First-principles data

Ti2NbAl5 (space group P4/mbm, no. 127), double counting: fixed, bands: r2scan, kelvin: 600 by r²SCAN+DMFT at 600 K with a fixed double counting, paramagnetic -> paramagnet's gap by DMFT 0.0 eV, mass enhancement by DMFT 1.14, instantaneous local moment by DMFT 1.705 μB
Er2Re3Co (space group P63/mmc) by PBEsol+DMFT at 600 K with a fixed double counting, paramagnetic (remark: 4f levels left out; 4f moments left out) -> paramagnet's gap by DMFT 0.0 eV, mass enhancement by DMFT 1.15, electronic heat capacity coefficient γ by DMFT, per formula unit 10.7 mJ/(mol K²), instantaneous local moment by DMFT 1.525 μB, lasting local moment by DMFT 0.25 μB
Sc2Re2B2C (space group C2/m), double counting: fixed, bands: r2scan, kelvin: 600 by r²SCAN+DMFT at 600 K with a fixed double counting, paramagnetic -> paramagnet's gap by DMFT 0.0 eV, mass enhancement by DMFT 1.03, paramagnet's largest lasting local moment along one axis by DMFT 0.03 μB, largest instantaneous local moment along one axis by DMFT 1.66 μB
Fe7Co (space group Im-3m, no. 229), double counting: fixed, bands: pbesol, kelvin: 600 by PBEsol+DMFT at 600 K with a fixed double counting, paramagnetic -> paramagnet's gap by DMFT 0.0 eV, paramagnet's largest lasting local moment along one axis by DMFT 2.04 μB, largest instantaneous local moment along one axis by DMFT 2.48 μB
TiMnSn4 (space group P6_222, no. 180) by PBEsol+DMFT at 600 K with a fixed double counting, paramagnetic -> paramagnet's gap by DMFT 0.0 eV, largest instantaneous local moment along one axis by DMFT 3.26 μB, paramagnet's largest lasting local moment along one axis by DMFT 2.97 μB
TiAlSi (space group Cmcm, no. 63) by PBEsol+DMFT at 600 K with a fixed double counting, paramagnetic -> paramagnet's gap by DMFT 0.0 eV, mass enhancement by DMFT 1.15, electronic heat capacity coefficient γ by DMFT, per formula unit 4.2 mJ/(mol K²), instantaneous local moment by DMFT 1.639 μB, lasting local moment by DMFT 0.14 μB
Nb5V (space group C2/m, no. 12) by PBEsol+DMFT at 600 K with a fixed double counting, paramagnetic -> paramagnet's gap by DMFT 0.0 eV, mass enhancement by DMFT 1.22, electronic heat capacity coefficient γ by DMFT, per formula unit 26.3 mJ/(mol K²), largest instantaneous local moment along one axis by DMFT 1.99 μB, paramagnet's largest lasting local moment along one axis by DMFT 0.63 μB
Pd16S7 (space group I-43m) by PBEsol+DMFT at 600 K with a fixed double counting, paramagnetic -> paramagnet's gap by DMFT 0.0 eV, mass enhancement by DMFT 1.11, electronic heat capacity coefficient γ by DMFT, per formula unit 43.1 mJ/(mol K²), largest instantaneous local moment along one axis by DMFT 0.80 μB, paramagnet's largest lasting local moment along one axis by DMFT 0.10 μB [lab value: band gap = 0 eV (cubic, a metal, no gap)]
Ti2Ge (space group I4/mcm, no. 140), double counting: fixed, bands: pbesol, kelvin: 600 by PBEsol+DMFT at 600 K with a fixed double counting, paramagnetic -> paramagnet's gap by DMFT 0.0 eV, mass enhancement by DMFT 1.19, electronic heat capacity coefficient γ by DMFT, per formula unit 4.4 mJ/(mol K²), paramagnet's largest lasting local moment along one axis by DMFT 0.10 μB, largest instantaneous local moment along one axis by DMFT 1.65 μB
Ti8N5 (space group R-3m), double counting: following, bands: pbesol, kelvin: 600 by PBEsol+DMFT at 600 K, paramagnetic -> paramagnet's gap by DMFT 0.0 eV, mass enhancement by DMFT 1.19, electronic heat capacity coefficient γ by DMFT, per formula unit 25.1 mJ/(mol K²), lasting local moment by DMFT 0.11 μB, instantaneous local moment by DMFT 1.553 μB
Mn2FeB2 (space group P4/mbm, no. 127), j: 0.2, double counting: fixed, bands: pbesol, kelvin: 600 by PBEsol+DMFT at 600 K with J = 0.2 eV and a fixed double counting, paramagnetic -> paramagnet's gap by DMFT 0.0 eV, mass enhancement by DMFT 1.53, electronic heat capacity coefficient γ by DMFT, per formula unit 33.9 mJ/(mol K²), paramagnet's largest lasting local moment along one axis by DMFT 0.44 μB, largest instantaneous local moment along one axis by DMFT 1.70 μB
V2IrC (space group P6_3/mmc, no. 194) by r²SCAN+DMFT at 600 K with a fixed double counting, paramagnetic -> paramagnet's gap by DMFT 0.0 eV, mass enhancement by DMFT 1.15, electronic heat capacity coefficient γ by DMFT, per formula unit 6.7 mJ/(mol K²), largest instantaneous local moment along one axis by DMFT 1.73 μB, paramagnet's largest lasting local moment along one axis by DMFT 0.10 μB
TaMn3 (space group P3m1, no. 156) by PBEsol+DMFT at 600 K with a fixed double counting, paramagnetic -> paramagnet's gap by DMFT 0.0 eV, largest instantaneous local moment along one axis by DMFT 3.68 μB, paramagnet's largest lasting local moment along one axis by DMFT 3.50 μB
Nb3Fe20B6 (space group Fm-3m, no. 225) by r²SCAN+DMFT at 600 K with a fixed double counting, paramagnetic -> paramagnet's gap by DMFT 0.0 eV, largest instantaneous local moment along one axis by DMFT 1.93 μB, paramagnet's largest lasting local moment along one axis by DMFT 0.81 μB
Ti3FeAs2 (space group P-4m2, no. 115) by r²SCAN+DMFT at 600 K with a fixed double counting, paramagnetic -> paramagnet's gap by DMFT 0.0 eV, mass enhancement by DMFT 1.37, electronic heat capacity coefficient γ by DMFT, per formula unit 15.1 mJ/(mol K²), instantaneous local moment by DMFT 1.848 μB, lasting local moment by DMFT 0.56 μB
Hf2Co7 (space group Fmmm, no. 69), u: 7.9, double counting: fixed, bands: pbesol, kelvin: 600 by PBEsol+DMFT at 600 K with U = 7.9 eV and a fixed double counting, paramagnetic -> paramagnet's gap by DMFT 0.0 eV, mass enhancement by DMFT 1.96, electronic heat capacity coefficient γ by DMFT, per formula unit 103.3 mJ/(mol K²), paramagnet's largest lasting local moment along one axis by DMFT 0.65 μB, largest instantaneous local moment along one axis by DMFT 1.54 μB
TiCoNi2 (space group Amm2, no. 38) by PBEsol+DMFT at 600 K with a fixed double counting, paramagnetic -> paramagnet's gap by DMFT 0.0 eV, mass enhancement by DMFT 1.57, electronic heat capacity coefficient γ by DMFT, per formula unit 16.1 mJ/(mol K²), largest instantaneous local moment along one axis by DMFT 1.62 μB, paramagnet's largest lasting local moment along one axis by DMFT 0.41 μB
NiAs-type iron monoantimonide, u: 6.8, double counting: fixed, kelvin: 600 by r²SCAN+DMFT at 600 K with U = 6.8 eV and a fixed double counting, paramagnetic -> paramagnet's gap by DMFT 0.0 eV
Ti5Ni3 (space group P4/mmm) by PBEsol+DMFT at 600 K with a fixed double counting, paramagnetic -> paramagnet's gap by DMFT 0.0 eV, mass enhancement by DMFT 1.26, electronic heat capacity coefficient γ by DMFT, per formula unit 25.4 mJ/(mol K²), largest instantaneous local moment along one axis by DMFT 1.66 μB, paramagnet's largest lasting local moment along one axis by DMFT 0.21 μB
MgTi5N6 (space group C2/m, no. 12) by r²SCAN+DMFT at 600 K with a fixed double counting, paramagnetic -> paramagnet's gap by DMFT 0.0 eV, mass enhancement by DMFT 1.17, electronic heat capacity coefficient γ by DMFT, per formula unit 11.4 mJ/(mol K²), largest instantaneous local moment along one axis by DMFT 1.42 μB, paramagnet's largest lasting local moment along one axis by DMFT 0.11 μB
Fe5Co6Si (space group Immm, no. 71), u: 5.6, j: 0.1, double counting: fixed, bands: pbesol, kelvin: 600 by PBEsol+DMFT at 600 K with U = 5.6 eV, J = 0.1 eV and a fixed double counting, paramagnetic -> paramagnet's gap by DMFT 0.0 eV, mass enhancement by DMFT 1.60, electronic heat capacity coefficient γ by DMFT, per formula unit 176.9 mJ/(mol K²), paramagnet's largest lasting local moment along one axis by DMFT 0.54 μB, largest instantaneous local moment along one axis by DMFT 1.59 μB
Heusler Fe2VSi, double counting: fixed, bands: r2scan, kelvin: 600 by r²SCAN+DMFT at 600 K with a fixed double counting, paramagnetic -> paramagnet's gap by DMFT 0.0 eV
Ti2V2Co (space group I4/mmm, no. 139) by PBEsol+DMFT at 600 K with a fixed double counting, paramagnetic -> paramagnet's gap by DMFT 0.0 eV, mass enhancement by DMFT 1.31, electronic heat capacity coefficient γ by DMFT, per formula unit 19.9 mJ/(mol K²), largest instantaneous local moment along one axis by DMFT 1.91 μB, lasting local moment by DMFT 0.30 μB
Pt4Si (space group P4/nmm, no. 129) by r²SCAN+DMFT at 600 K with a fixed double counting, paramagnetic -> paramagnet's gap by DMFT 0.0 eV, mass enhancement by DMFT 1.09, instantaneous local moment by DMFT 0.913 μB, lasting local moment by DMFT 0.06 μB